compound	case	theory	remark	result
Ga-Zn-O in the amorphous phase (Ga:Zn at. ratio 5:1)	O atom (bonded to 2 Ga; to 3 Ga without the defect; 1.61 Å from the defect) at interstitial H (charge +1; as a hydroxyl; nearest metals Ga at 2.3 Å, Ga at 2.4 Å, Ga at 2.5 Å, Ga at 2.6 Å and Ga at 3.4 Å)	DFT (r2SCAN)	not checked against measurements; a learned potential made the glass; includes a lasting rearrangement of the glass; without the cell's charged background, about 0.2 eV higher per unit of positive charge; with the core hole its sign may differ	initial-state chemical shift of the O 1s binding energy from its mean in the defect-free film -0.19 eV; ΔEB(O 1s, initial state) with respect to the same site in the defect-free cell 0.33 eV
amorphous indium gallium zinc oxide with an atomic ratio of In:Ga:Zn = 1:4:1	O atom (bonded to 2 In and 1 Ga; 3.85 Å from the defect) at an O vacancy (charge +2; the missing O was bonded to 2 Ga and 1 Zn; nearest metals Zn at 2.0 Å, Ga at 2.4 Å, Ga at 3.0 Å, Zn at 3.5 Å and In at 3.6 Å)	DFT (r2SCAN)	not checked against measurements; a learned potential made the glass; without the cell's charged background, about 0.2 eV higher per unit of positive charge; with the core hole its sign may differ	initial-state chemical shift of the O 1s binding energy from its mean in the defect-free film 0.00 eV; ΔEB(O 1s, initial state) with respect to the same site in the defect-free cell -0.24 eV
In-Ga-O in the amorphous phase (In:Ga at. ratio 1:2)	O atom (bonded to 2 In and 1 Ga; 3.56 Å from the defect) at an O vacancy (charge 0; the missing O was bonded to 2 In and 1 Ga; nearest metals In at 1.8 Å, Ga at 1.8 Å, In at 2.5 Å, Ga at 3.6 Å and Ga at 3.6 Å)	DFT (r2SCAN)	not checked against measurements; a learned potential made the glass; with the core hole its sign may differ	initial-state chemical shift of the O 1s binding energy from its mean in the defect-free film -0.14 eV; ΔEB(O 1s, initial state) with respect to the same site in the defect-free cell -0.01 eV
amorphous indium gallium zinc oxide with an atomic ratio of In:Ga:Zn = 10:1:1	O atom (neighbours Ga at 1.84 Å (which has 4 O), Zn at 1.87 Å (4 O), In at 2.12 Å (5 O); 3.91 Å from the defect) at an O vacancy holding one H (charge -1; as H on metal; the missing O was bonded to 2 In and 1 Ga; nearest metals In at 1.6 Å, In at 2.1 Å, Ga at 2.4 Å, Zn at 3.6 Å and In at 3.9 Å)	DFT (r2SCAN)	not checked against measurements; a learned potential made the glass; it may ionize in a larger cell; metals trap two of the electrons, and in HSE06 such forms are almost never as stable as charge +1; without the cell's charged background, about 0.2 eV higher per unit of positive charge; with the core hole its sign may differ	initial-state chemical shift of the O 1s binding energy from its mean in the defect-free film -0.15 eV; ΔEB(O 1s, initial state) with respect to the same site in the defect-free cell -0.60 eV
In-Zn-O in the amorphous phase (In:Zn at. ratio 1:5)	O atom (bonded to 2 In and 2 Zn; 3.26 Å from the defect) at interstitial H (charge -1; as a hydroxyl; nearest metals Zn at 2.4 Å, Zn at 2.6 Å, Zn at 2.7 Å, Zn at 2.9 Å and Zn at 3.0 Å)	DFT (r2SCAN)	not checked against measurements; a learned potential made the glass; it may ionize in a larger cell; metals trap two of the electrons, and in HSE06 such forms are almost never as stable as charge +1; without the cell's charged background, about 0.2 eV higher per unit of positive charge; with the core hole its sign may differ	initial-state chemical shift of the O 1s binding energy from its mean in the defect-free film 0.06 eV; ΔEB(O 1s, initial state) with respect to the same site in the defect-free cell -0.06 eV
amorphous In-Zn oxide (In:Zn = 2:1)	O atom (neighbours Zn at 1.97 Å (which has 3 O), In at 2.15 Å (6 O), In at 2.15 Å (6 O), In at 2.31 Å (6 O); 2.7 Å from the defect) at interstitial H (charge -1; as H on metal; nearest metals Zn at 1.7 Å, In at 2.1 Å, In at 2.2 Å, In at 3.0 Å and In at 3.0 Å)	DFT (r2SCAN)	not checked against measurements; a learned potential made the glass; usually not the lowest form at this charge; without the cell's charged background, about 0.2 eV higher per unit of positive charge; with the core hole its sign may differ	initial-state chemical shift of the O 1s binding energy from its mean in the defect-free film -0.09 eV; ΔEB(O 1s, initial state) with respect to the same site in the defect-free cell -0.35 eV
amorphous InGaZnO4 (cooled at 3 K/ps)	O atom (neighbours Zn at 1.96 Å (which has 4 O), In at 2.10 Å (6 O), Zn at 2.14 Å (4 O), In at 2.20 Å (5 O)), defect-free, quenched sample 6	DFT (r2SCAN)	not checked against measurements; a learned potential made the glass	initial-state chemical shift of the O 1s binding energy from its mean in the defect-free film -0.46 eV
In-Ga-O in the amorphous phase (In:Ga at. ratio 1:5)	O atom (neighbours Ga at 1.88 Å (which has 5 O), Ga at 1.92 Å (5 O), Ga at 1.92 Å (5 O)), defect-free, quenched sample 7	DFT (r2SCAN)	not checked against measurements; a learned potential made the glass	initial-state chemical shift of the O 1s binding energy from its mean in the defect-free film -0.46 eV